First-principles data

Within LAK on r²SCAN geometries, a Zn atom (bonded to 5 O; 3.73 Å from the defect) at an O vacancy with one H 3.6 Å away (charge -1; as H on metal; the missing O was bonded to 1 In, 2 Ga and 1 Zn; the metals nearest to the vacant site are Ga at 1.3 Å, In at 1.7 Å, Zn at 2.7 Å, Ga at 3.1 Å and Zn at 3.3 Å) in amorphous In-Ga-Zn oxide (In:Ga:Zn = 2:1:3) (remark: such values missed their lab check; a learned potential made the glass; metals trap two of the electrons, and in HSE06 such forms are almost never as stable as charge +1) is found to have a zinc-67 quadrupolar coupling C_Q of 15.3 MHz.
Within LAK on r²SCAN geometries, a Zn atom (neighbours O at 1.98, 1.99 and 2.01 Å; H at 1.66 Å; nearest metal Zn at 2.69 Å; 1.66 Å from the defect) at an O vacancy holding two H (charge +2; as one H on metal and a hydroxyl; the missing O was bonded to 4 Zn; nearest metals Zn at 1.9 Å, Zn at 2.0 Å, Zn at 2.2 Å, Zn at 2.4 Å and Zn at 2.7 Å) in amorphous In-Zn oxide (In:Zn = 1:5) (remark: such values missed their lab check; a learned potential made the glass) is found to have a zinc-67 quadrupolar coupling C_Q of 11.4 MHz and an electric field gradient asymmetry parameter of 0.57.
A Zn atom (neighbours O at 1.91, 1.96, 2.01 and 2.01 Å; nearest metal In at 2.86 Å; 2.46 Å from the defect) at interstitial H (charge +1; as a hydroxyl; nearest metals Zn at 2.4 Å, Zn at 2.5 Å, Zn at 2.6 Å, In at 2.7 Å and Zn at 3.0 Å) in amorphous ternary oxide containing indium and zinc in a mole ratio of 1 to 2 was studied in r²SCAN (remark: such values missed their lab check; a learned potential made the glass), where its zinc-67 quadrupolar coupling C_Q equals -17.2 MHz and its electric field gradient asymmetry parameter equals 0.83.
Within r²SCAN, a Zn atom (bonded to 5 O; 3.60 Å from the defect) at interstitial H (charge -1; as H on metal; nearest metals Zn at 1.6 Å, Ga at 2.2 Å, Ga at 2.6 Å, Ga at 3.0 Å and Zn at 3.1 Å) in a-InGaZnO (In:Ga:Zn = 1:1:4) (remark: such values missed their lab check; a learned potential made the glass; usually not the lowest form at this charge; includes a lasting rearrangement of the glass) is found to have a zinc-67 quadrupolar coupling C_Q of 17.7 MHz and an electric field gradient asymmetry parameter of 0.56.
Within r²SCAN, a Zn atom (bonded to 4 O; 2.49 Å from the defect) at interstitial H (charge +1; as a hydroxyl; nearest metals Zn at 2.4 Å, Zn at 2.5 Å, Zn at 2.5 Å, In at 2.6 Å and In at 3.0 Å) in a-InGaZnO (In:Ga:Zn = 2:1:2) (remark: such values missed their lab check; a learned potential made the glass; includes a lasting rearrangement of the glass) is found to have a zinc-67 quadrupolar coupling C_Q of -17.7 MHz and an electric field gradient asymmetry parameter of 0.06.
Within r²SCAN, a Zn atom (bonded to 4 O; 3.26 Å from the defect) at interstitial H (charge -1; as a hydroxyl; nearest metals Ga at 2.5 Å, In at 2.6 Å, In at 2.7 Å, Zn at 2.8 Å and In at 2.8 Å) in a-InGaZnO (In:Ga:Zn = 3:1:1) (remark: such values missed their lab check; a learned potential made the glass; it may ionize in a larger cell; metals trap two of the electrons, and in HSE06 such forms are almost never as stable as charge +1) is found to have a zinc-67 quadrupolar coupling C_Q of -26.7 MHz and an electric field gradient asymmetry parameter of 0.70.
Within HSE06 on r²SCAN geometries, a Zn atom (bonded to 5 O; 3.99 Å from the defect) at an O vacancy with one H 4.0 Å away (charge -1; as H on metal; the missing O was bonded to 2 Ga and 2 Zn; the metals nearest to the vacant site are Ga at 1.3 Å, Zn at 1.8 Å, Zn at 2.1 Å, Zn at 3.2 Å and Zn at 3.4 Å) in amorphous ternary oxide containing gallium and zinc in a mole ratio of 1 to 1 (remark: such values missed their lab check; a learned potential made the glass; metals trap two of the electrons) is found to have a zinc-67 quadrupolar coupling C_Q of 15.6 MHz.
A Zn atom (bonded to 4 O; 3.82 Å from the defect) at interstitial H (charge +1; as a hydroxyl; nearest metals Zn at 2.3 Å, Zn at 2.4 Å, Ga at 2.5 Å, Zn at 2.5 Å and Zn at 2.5 Å) in amorphous ternary oxide containing gallium and zinc in a mole ratio of 1 to 2 was studied in r²SCAN (remark: such values missed their lab check; a learned potential made the glass), where its zinc-67 quadrupolar coupling C_Q equals 28.9 MHz and its electric field gradient asymmetry parameter equals 0.65.
A Zn atom (bonded to 3 O; to 4 O without the defect; 3.53 Å from the defect) at interstitial H (charge -1; as H on metal; nearest metals Zn at 1.6 Å, Zn at 1.7 Å, Zn at 2.8 Å, Zn at 3.1 Å and Zn at 3.2 Å) in amorphous In-Zn oxide (In:Zn = 1:3) was studied in HSE06 on r²SCAN geometries (remark: such values missed their lab check; a learned potential made the glass; usually not the lowest form at this charge; includes a lasting rearrangement of the glass), where its zinc-67 quadrupolar coupling C_Q equals 56.2 MHz.
A Zn atom (bonded to 3 O; to 4 O without the defect; 2.50 Å from the defect) at an O vacancy holding one H (charge +1; as H on metal; the missing O was bonded to 2 In, 1 Ga and 1 Zn; nearest metals Ga at 1.9 Å, In at 2.3 Å, Zn at 2.5 Å, In at 2.7 Å and In at 3.9 Å) in amorphous In-Ga-Zn oxide (In:Ga:Zn = 4:1:1) was studied in HSE06 on r²SCAN geometries (remark: such values missed their lab check; a learned potential made the glass; the sign means little, as η is near 1), where its zinc-67 quadrupolar coupling C_Q equals -48.7 MHz.
Within r²SCAN, a Zn atom (bonded to 5 O at 1.96 to 2.15 Å) in amorphous ternary oxide containing indium and zinc in a mole ratio of 5 to 1 (non-defective cell, melt-quench realization 6) (remark: such values missed their lab check; a learned potential made the glass; the sign means little, as η is near 1) is found to have a zinc-67 quadrupolar coupling C_Q of 10.1 MHz and an electric field gradient asymmetry parameter of 0.93.
Within HSE06 on r²SCAN geometries, a Zn atom (bonded to 5 O at 2.01 to 2.17 Å) in amorphous ternary oxide containing gallium and zinc in a mole ratio of 5 to 1 (non-defective cell, melt-quench realization 4) (remark: such values missed their lab check; a learned potential made the glass) is found to have a zinc-67 quadrupolar coupling C_Q of 14.8 MHz.